compound  space group  functional  theoretical bandgap [eV]
Ge2SSe2Te  P3m1  DFT-r2SCAN  0.0